First-principles data

formula; space group; case; functional; remark; result
AgCd2AlSe4; I-42m; neutral Al vacancy (V_{Al}), supercell size: 32 atoms; HSE06; doubtful: the run may have ended in a false, metastable or unconverged electronic or spin state; calculated widest DOS gap near the Fermi level EF 1.603 eV
YPdAs2; C2/m; -; TM; -; electronic DOS in a window of about ±0.4 eV centered on the Fermi energy 0.645 states/eV per atom
Ba2La2CoTe2O12; R-3; neutral F interstitial (F_{i}), supercell size: 38 atoms; HSE06; doubtful; calculated widest DOS gap near the Fermi level EF 1.014 eV
InCuHfSe3; Cmcm; Pb substituting for In, 1 in 6; r²SCAN; doubtful: the moment doesn't fit the electron count, so bands are partly filled on this k-mesh; "net magnetic moment of the simulation cell (spin only) 0.880 μ_B; maximum atom-resolved spin moment 0.078 μ_B"